First-principles data

Q: What does DFT-PBEsol give for Rb<sub>2</sub>CdI<sub>3</sub>Cl (Immm)?
A: The formation energy is -1.36 eV/atom.

Q: What does DFT-PBEsol give for rocksalt RbF (Fm-3m)?
A: The lattice constant a is 5.609 Å.
In the lab, RbF (Fm-3m) shows a = 5.64 Å (cF8).

Q: What does optB86b-vdW give for a (11-20)-oriented TiTaSi<sub>2</sub> surface (R-3m) (3.6 Å slab) (remark: doubtful: it includes the strain energy of another functional's geometry)?
A: The surface energy is 2.03 J/m2.

Task: estimate the DFT (LDA) result for a (11-20)-oriented NaSbTe<sub>2</sub> surface (R-3m) (4.4 Å slab) (remark: doubtful: it includes the strain energy of another functional's geometry).
Answer: surface energy 0.31 J/m2

Task: estimate the PBEsol+D3(BJ) result for a neutral Hg self-interstitial (Hg<sub>i</sub>) in CdHgZnS<sub>3</sub> (P3m1) (+2% biaxial strain in the (0001) plane of the ordered structure, 24-atom supercell).
Answer: computed gap between filled and empty levels 0.000 eV

Task: estimate the DFT-PBEsol result for the (11-20) surface of ZnGePAs (R3m) (7.8 Å film).
Answer: surface energy 0.71 J/m2

Task: estimate the DFT-PBEsol result for a (010)-oriented AlNbO<sub>4</sub> surface (Pbcn) (16.9 Å slab).
Answer: electron affinity 4.15 eV

Task: estimate the r2SCAN+D3(BJ) result for a substitutional Bi impurity at the Te site (Bi<sub>Te</sub>) (site 2 of 4) in ZrTiPt<sub>2</sub>Te<sub>8</sub> (P2/m) (Bi doping level: 12.5%).
Answer: lattice constant a 6.900 Å, lattice constant b 3.969 Å, lattice constant c 12.02 Å, mean distance from the doped site to its 3 nearest neighbours 2.771 Å and change in volume per atom 0.842 %